| Formula | System | Functional | Remark | Result |
|---|---|---|---|---|
| zircon-type O₄SiZr | Asᵢ diffusion, path: the lowest for long-range travel along one line, charge +3 | r2SCAN | a rival form or path lies close; not checked against measurements | lowest principal value of the saddle's elastic dipole less the ground state's orientation average (positive if it expands the crystal) -4.8 eV; middle principal value of the saddle's elastic dipole less the ground state's orientation average (positive if it expands the crystal) -1.2 eV; highest principal value of the saddle's elastic dipole less the ground state's orientation average (positive if it expands the crystal) 5.3 eV |
| the aqueous cleavage of the Si-O bond of SiF3-OSi(OH)3 (a cluster model of SiO2) by acid hydrolysis with H3O⁺ | 1 further explicit water, etchant at 1 mol/L, associative path | PBE0-D3(BJ)/SMD//B3LYP-D4 | this method missed its lab check; with so few waters the separated reactants lie too high, so the etchant seems too reactive | Gibbs energy of the product complex relative to the separated reactants (25 °C) 50.6 kJ/mol |
| a-In–Ga–Zn–O with cation ratio In:Ga:Zn = 10:1:1 | O atom (bonded to 4 In at 2.08 to 2.36 Å), defect-free, quenched sample 5 | HSE06 on r2SCAN geometries | such values missed their lab check; a learned potential made the glass | quadrupole coupling C_Q of ¹⁷O 3.61 MHz |
| the aqueous oxidation of the Si-Si bond of SiF2-Si on an edge of a ten-atom cage cut from silicon and capped with H, as on a (100) face (a cluster model of silicon) by ClO⁻ | 3 further explicit waters, etchant at 1 mol/L, one-step oxidation | ωB97M-V/C-PCM//B3LYP-D4 | this method missed its lab check; the change with temperature is unreliable; rough, as its top isn't a saddle; only the oxidant's O transfer was searched, and its Cl transfer may be much faster | log10 of the Eyring rate per bond in s⁻¹ (80 °C, 1 mol/L of etchant) 5.6 |
| GeO₂(110) (rutile, P4_2/mnm, clean surface) | etch step Cl2(g) → Cl (on 1 Ge) + Cl (on 1 O) (Cl2 breaking its Cl-Cl bond), 1.07 nm² cell | HSE06-D3(BJ)//r2SCAN+rVV10 | not checked against measurements; sensitive to the slab's thickness | activation barrier (from the adsorbed state) 1.04 eV; transition-state energy (relative to the separated reactants) 0.51 eV; reverse barrier 1.18 eV; overall barrier (largest rise from any state to a later one) 1.04 eV |
| adsorbate-free amorphous InGaZnO₄ | reaction ZrCl4 → ZrCl3* + Cl* (dissociative adsorption), 1.16 nm² cell | transition-state theory on rev-vdW-DF2//r2SCAN+rVV10 | r2SCAN+rVV10 missed its lab check on barriers; one patch of a glass that a learned potential made | log10 of the rate constant of crossing the barrier in s⁻¹ (from the adsorbed state, 100 °C) 6.5; log10 of the rate constant of crossing the barrier in s⁻¹ (from the adsorbed state, 200 °C) 7.7; log10 of the rate constant of crossing the barrier in s⁻¹ (from the adsorbed state, 300 °C) 8.5; log10 of the rate constant of crossing the barrier in s⁻¹ (from the adsorbed state, 400 °C) 9.0 |
| HfO₂ film on the Si(001) substrate | Si atom (bonded to 1 O at 1.70 Å and 2 Si at 2.41 to 2.43 Å; 3.9 Å from the defect's centre; 0.3 Å into the Si from the interface) at an O vacancy with added H (charge +1; 1.7 Å into the amorphous HfO2 from the interface) in a stack | r2SCAN ΔSCF on HSE06 geometries | atoms' shifts narrowly missed their lab check; one small model of the interface; atoms move off their sites; the passivant doesn't stay bonded at the defect; the frozen core made Si's shifts 12% too large in test molecules | core-level Si 2p binding-energy shift (relative to the same atom without the defect) -0.61 eV |
| the reactant complex of the gas-phase ligand exchange WH3Br2 + AlH3 → WH4Br + AlH2Br | doublet | ωB97M-V//ωB97X-D3(BJ) | not checked against measurements; strong spin-orbit coupling is left out | enthalpy at 298 K relative to the separated reactants -152.7 kJ/mol |
| the gas-phase dissociation YEt2(NH2) → YEt2 + NH2 | - | ωB97M-V//ωB97X-D3(BJ) | not checked against measurements | bond dissociation energy at 0 K 4.36 eV |
| sapphire (Al₂O₃) | complex of substitutional silicon on the aluminum site and substitutional hafnium on the aluminum site, charge -1, spin 1/2, about C3 symmetry, nucleus: Al with 6 O at 1.85 to 1.98 Å, 4.69 Å from the atom with the most spin, mean of 3 alike | HSE06 | this charge is never the stable one; the isotropic part lacks core polarization | principal ²⁷Al hyperfine value (smallest in size) 7.34 MHz; principal ²⁷Al hyperfine value (middle in size) 7.47 MHz; principal ²⁷Al hyperfine value (largest in size) 8.80 MHz |
| Si₃₀B₈O₇₂ glass (a borosilicate with cation ratio B:Si = 4:15) | reaction B-O + HCl → B-Cl + H-O of one molecule with one B-O bond, at one 1.36 Å bond picked as typical, with the attacked B bonded to 3 O, and the leaving O to 1 B and 1 Si at an angle of 143° to the bond, with the molecule beside it, before it reacts | r2SCAN+rVV10 | the glass is a bond-switching model | Bader charge of the attacked B 2.44 e; Bader charge of the leaving O -1.64 e; Bader charge of the molecule's Cl -0.32 e; Bader charge of the transferred H 0.33 e |
| gaseous BCl2(hmds) | name: (bis(trimethylsilyl)amino)dichloroborane | binary-encounter-Bethe (BEB) theory on G0W0 levels//ωB97X-D3(BJ) | not checked against measurements | total electron-impact ionization cross section at 10 eV 0.0313 Å²; total electron-impact ionization cross section at 12 eV 0.789 Å²; total electron-impact ionization cross section at 15 eV 4.53 Å²; total electron-impact ionization cross section at 20 eV 13.4 Å²; total electron-impact ionization cross section at 30 eV 25.5 Å²; total electron-impact ionization cross section at 50 eV 34.8 Å² |
| bare (001) surface of the monoclinic polymorph of WO₃ | ordered monolayer of the carboxylic acid C7H5F9O2 (R-COOH → RCOO* + H*, R = 1H,1H,2H,2H-perfluorohexyl, H* on a surface anion) | rev-vdW-DF2 | this kind of calculation missed its lab check; at one density or more, protons moved, so the layer isn't quite the equation's product | packing density with the lowest energy per molecule (out of 1.84 and 3.69) 3.69 molecules/nm² |
| first intermediate in the aqueous cleavage of the Si-O bond of Si(OH)F2-OH by two HF | 3 further explicit waters, etchant at 1 mol/L, its parts already together, associative path; at this point: adduct | B3LYP-D4/C-PCM | - | Si-O distance (bond to the leaving group) 1.675 Å |
| A-La₂O₃ | substitutional silicon on the lanthanum site, net spin 1 μB at charge 0 and 0 μB at charge -1, in a metastable form at charge -1 | HSE06 | one charge is never the lowest (negative U); depends on the cell's size; from an extrapolated curve; such barriers missed their lab check, and real ones can be far lower | classical capture barrier from the configuration-coordinate curves (electron capture at charge 0) 0.04 eV; Marcus capture barrier (electron capture at charge 0) 0.04 eV |
| surface reaction SiCl₃OCH(CH₃)₂_ads → CH₃CH(CH₃)O_ads + SiCl₃_ads at the Si/Ti-terminated (0001) surface of Ti₅Si₃ | - | RPBE//rev-vdW-DF2 | the program warned about an electronic state; only an estimate, as no saddle converged | activation barrier from the adsorbed reactant 0.86 eV; energy of the transition state relative to the gas-phase reactant 0.07 eV |
| α-cristobalite SiO₂(101) with 4.9 Q³ silanols/nm² | O atom (in C3H9O4Si; bonded to O and Si; accepting an H bond from O) of the adsorbed product of the step O-SiHMe(OEt)* + O3 → O-SiMe(OEt)(OOOH)* (earlier: SiHMe(OEt)2 binds at O-H and loses OEt as EtOH), coverage 0.61 per nm² | r2SCAN ΔSCF on r2SCAN+rVV10 geometries | its lab check passed, but had no case like this; the product may have lower forms; less sure, as electrons probably drifted into a level that the hole pulls down | core-level O 1s binding energy (from the vacuum level of the adsorbate-free surface, calibrated to one measured line) 538.78 eV; core-level O 1s binding-energy shift (relative to the substrate's own line) 0.81 eV; final-state (screening) part of the O 1s shift (relative to the substrate's own line) -0.60 eV |
| clean Ir(111) | ordered monolayer of the phosphonic acid C12H27O3P (R-PO(OH)2 → RPO3* + H2, R = dodecyl), 4.49 molecules per nm², 2 per cell | optB88-vdW on rev-vdW-DF2 geometries | not checked against measurements; a thicker slab probably binds a little more strongly | reaction energy per molecule (from the uncoated surface and the gas, negative if favourable) -2.31 eV |
| reaction SiBr* + H* → HBr* + Si* on Si-terminated ZrSi2(021) (axes c < a < b) | - | RPBE//rev-vdW-DF2 | only an estimate, as no saddle converged | activation barrier from the separately adsorbed reactants 1.75 eV |
| Cl monomer on Ni(100) | - | RPBE | not checked against measurements | adsorption energy from the free atom (negative if bound) -3.349 eV |
| a-InZnO (In:Zn = 1:2) | O atom (bonded to 2 In and 2 Zn; 3.17 Å from the defect) at an O vacancy with one H 2.6 Å away (charge -1; as H on metal; the missing O was bonded to 2 In and 1 Zn; the metals nearest to the vacant site are Zn at 1.7 Å, In at 1.7 Å, In at 1.9 Å, In at 3.2 Å and Zn at 3.7 Å) | r2SCAN | not checked against measurements; a learned potential made the glass; metals trap two of the electrons, and in HSE06 such forms are almost never as stable as charge +1; without the cell's charged background, about 0.2 eV higher per unit of positive charge; with the core hole its sign may differ | initial-state O 1s binding-energy shift (relative to its element's mean in the defect-free film) 0.41 eV; initial-state O 1s binding-energy shift (relative to the same atom without the defect) 0.13 eV |
| bare zinc-blende ZnS(110) | C atom (bonded to 2 H, O and C) of intact adsorbed EtOH, coverage 0.82 per nm² | r2SCAN on r2SCAN+rVV10 geometries | - | Bader charge of C (ground state) 0.40 e; Bader charge of C (with the core hole, counting its charge) -0.60 e; adsorbate's gain of Bader electrons with the core hole (which overstates the charge transfer) 0.13 |
| ligand redistribution ReF₆(g) + TiCl₄(g) → ReClF₅(g) + TiCl₃F(g) | - | transition-state theory with Eckart tunneling on PBE0-D3(BJ)//ωB97X-D3(BJ) | not checked against measurements; strong spin-orbit coupling is left out | log10 of the rate constant in cm³ molecule⁻¹ s⁻¹ (100 °C, high-pressure limit) -23.5; log10 of the rate constant in cm³ molecule⁻¹ s⁻¹ (200 °C, high-pressure limit) -21.7; log10 of the rate constant in cm³ molecule⁻¹ s⁻¹ (300 °C, high-pressure limit) -20.6; log10 of the rate constant in cm³ molecule⁻¹ s⁻¹ (400 °C, high-pressure limit) -19.7 |
| monoclinic HfO2(010) between Mo(110) electrodes with 5.6 more O per nm² | added Mg atom (bonded to 7 O at 2.02 to 2.48 Å; 3.2 Å into the monoclinic HfO2(010) from the electrode's outer plane) at Mg on Hf's site (3.2 Å into the monoclinic HfO2(010) from the electrode's outer plane) in a stack | PBEsol ΔSCF on r2SCAN geometries | atoms' shifts narrowly missed their lab check; one small model of the interface; the oxide's binding energies are probably too high | core-level Mg 2p binding energy (from the Fermi level, calibrated to one measured line) 49.61 eV |